Calculated properties

* In₂STe₂ (Imm2, orthorhombic): DFT (PBEsol) cell volume per atom 32 Å³/atom
* ScSBr (C2/m, monoclinic): HSE06+D3 calculated band gap 3.3 eV